DFT results

At the DFT-r2SCAN level, RhY₆P₂Se₃ (space group C2/m, No. 12) shows an imaginary part of the interband dielectric function at 3 eV of 7.3 and an imaginary part of the interband dielectric function at 5 eV of 8.5. At the DFT-r2SCAN level, Y2Pd3Ga4 (space group Cmce) shows an imaginary part of the interband dielectric function at 0.5 eV of 93, an imaginary part of the interband dielectric function at 0.75 eV of 81, an imaginary part of the interband dielectric function at 1 eV of 49, an imaginary part of the interband dielectric function at 1.25 eV of 31, an imaginary part of the interband dielectric function at 1.5 eV of 22 and an imaginary part of the interband dielectric function at 2 eV of 13. According to DFT-r2SCAN, 2H-gold has an imaginary part of the interband dielectric function at 3 eV of 7.4 and an imaginary part of the interband dielectric function at 5 eV of 4.4. At the DFT-r2SCAN level, AuPdZrHf (space group P4mm, No. 99) shows an imaginary part of the interband dielectric function at 0.5 eV of 19, an imaginary part of the interband dielectric function at 0.75 eV of 39, an imaginary part of the interband dielectric function at 1 eV of 41, an imaginary part of the interband dielectric function at 1.25 eV of 30, an imaginary part of the interband dielectric function at 1.5 eV of 26 and an imaginary part of the interband dielectric function at 2 eV of 14. According to DFT-r2SCAN, In₂AuZr₃ (space group P4/mmm, No. 123) has an imaginary part of the interband dielectric function at 3 eV of 15 and an imaginary part of the interband dielectric function at 5 eV of 12. According to DFT-r2SCAN, Ti₂PbNaO₆ (space group C2/c, No. 15) has an imaginary part of the interband dielectric function at 3 eV of 1.3 and an imaginary part of the interband dielectric function at 5 eV of 4.0. At the DFT-r2SCAN level, Zr2Ni2Ge (space group C2/c) shows an imaginary part of the interband dielectric function at 3 eV of 14 and an imaginary part of the interband dielectric function at 5 eV of 11. According to DFT-r2SCAN, BaCu4As2 (space group Cmmm) has an imaginary part of the interband dielectric function at 0.5 eV of 14, an imaginary part of the interband dielectric function at 0.75 eV of 9.0, an imaginary part of the interband dielectric function at 1 eV of 7.1, an imaginary part of the interband dielectric function at 1.25 eV of 6.0, an imaginary part of the interband dielectric function at 1.5 eV of 6.9 and an imaginary part of the interband dielectric function at 2 eV of 11. At the DFT-r2SCAN level, SrCa3Ir (space group C2/m) shows an imaginary part of the interband dielectric function at 3 eV of 5.7 and an imaginary part of the interband dielectric function at 5 eV of 3.3. According to DFT-r2SCAN, ZnIr₅Nb₄ (space group P4/mmm, No. 123) has an imaginary part of the interband dielectric function at 0.5 eV of 68, an imaginary part of the interband dielectric function at 0.75 eV of 36, an imaginary part of the interband dielectric function at 1 eV of 16, an imaginary part of the interband dielectric function at 1.25 eV of 11, an imaginary part of the interband dielectric function at 1.5 eV of 11 and an imaginary part of the interband dielectric function at 2 eV of 25. At the r²SCAN+rVV10 level, Y₆AsP₂Te₃ (space group C2/m, No. 12) shows an imaginary part of the interband dielectric function at 3 eV of 6.9 and an imaginary part of the interband dielectric function at 5 eV of 10. At the DFT-r2SCAN level, GaMgSrGe₂ (space group I4̄m2, No. 119) shows an imaginary part of the interband dielectric function at 3 eV of 18 and an imaginary part of the interband dielectric function at 5 eV of 6.2. At the DFT-r2SCAN level, SnAl₄In₃Ba₂ (space group P4̄m2, No. 115) shows an imaginary part of the interband dielectric function at 3 eV of 15 and an imaginary part of the interband dielectric function at 5 eV of 4.2. According to DFT-r2SCAN, Al₂Ni₇Sc₃ (space group R3̄m, No. 166) has an imaginary part of the interband dielectric function at 3 eV of 11 and an imaginary part of the interband dielectric function at 5 eV of 6.5. According to DFT-r2SCAN, AuPtNi₂Sc₄ (space group R3̄m, No. 166) has an imaginary part of the interband dielectric function at 0.5 eV of 93, an imaginary part of the interband dielectric function at 0.75 eV of 25, an imaginary part of the interband dielectric function at 1 eV of 16, an imaginary part of the interband dielectric function at 1.25 eV of 9.1, an imaginary part of the interband dielectric function at 1.5 eV of 6.9 and an imaginary part of the interband dielectric function at 2 eV of 7.3. At the DFT-r2SCAN level, BaSrPd4Ge2 (space group P-6m2) shows an imaginary part of the interband dielectric function at 3 eV of 5.0 and an imaginary part of the interband dielectric function at 5 eV of 5.7. At the DFT-r2SCAN level, Al₅ZnNi₆ (space group Cmmm, No. 65) shows an imaginary part of the interband dielectric function at 0.5 eV of 11, an imaginary part of the interband dielectric function at 0.75 eV of 3.6, an imaginary part of the interband dielectric function at 1 eV of 3.0, an imaginary part of the interband dielectric function at 1.25 eV of 4.9, an imaginary part of the interband dielectric function at 1.5 eV of 5.4 and an imaginary part of the interband dielectric function at 2 eV of 6.9. According to DFT-r2SCAN, In₂AuTi₃ (space group P4/mmm, No. 123) has an imaginary part of the interband dielectric function at 3 eV of 12 and an imaginary part of the interband dielectric function at 5 eV of 15. According to DFT-r2SCAN, Sc3NbO (space group Pm-3m) has an imaginary part of the interband dielectric function at 3 eV of 11 and an imaginary part of the interband dielectric function at 5 eV of 6.1. At the DFT-r2SCAN level, PtIr₂V₃ (space group P4/mmm, No. 123) shows an imaginary part of the interband dielectric function at 3 eV of 26 and an imaginary part of the interband dielectric function at 5 eV of 10. At the DFT-r2SCAN level, YNi2Al (space group R-3m) shows an imaginary part of the interband dielectric function at 0.5 eV of 41, an imaginary part of the interband dielectric function at 0.75 eV of 29, an imaginary part of the interband dielectric function at 1 eV of 19, an imaginary part of the interband dielectric function at 1.25 eV of 18, an imaginary part of the interband dielectric function at 1.5 eV of 17 and an imaginary part of the interband dielectric function at 2 eV of 15. At the DFT-r2SCAN level, AlTmGe (space group Cmcm, No. 63) shows an imaginary part of the interband dielectric function at 3 eV of 20 and an imaginary part of the interband dielectric function at 5 eV of 11. According to DFT-r2SCAN, GaRh₂Y₂ (space group Immm, No. 71) has an imaginary part of the interband dielectric function at 0.5 eV of 66, an imaginary part of the interband dielectric function at 0.75 eV of 45, an imaginary part of the interband dielectric function at 1 eV of 30, an imaginary part of the interband dielectric function at 1.25 eV of 17, an imaginary part of the interband dielectric function at 1.5 eV of 16 and an imaginary part of the interband dielectric function at 2 eV of 14. According to DFT-r2SCAN, Ir₃ZrY₂ (space group P3̄m1, No. 164) has an imaginary part of the interband dielectric function at 0.5 eV of 78, an imaginary part of the interband dielectric function at 0.75 eV of 37, an imaginary part of the interband dielectric function at 1 eV of 28, an imaginary part of the interband dielectric function at 1.25 eV of 24, an imaginary part of the interband dielectric function at 1.5 eV of 17 and an imaginary part of the interband dielectric function at 2 eV of 12.